{"formula": "tungsten silicide", "sg": "I4/mmm", "case": "one F atom captured by the Si monovacancy, fluorine with 1 W and 4 Si in its coordination shell", "xc": "r²SCAN", "closest F-W contact [Å]": 2.13, "closest F-Si contact [Å]": 2.47, "off-center displacement of F from the vacancy at the nearest ideal Si site [Å]": 0.54}